Simulation summary

r²SCAN run on Mn2V3Pt2Ni3 (space group P4/mmm) (remark: doubtful) finished: bulk elastic modulus = 178 GPa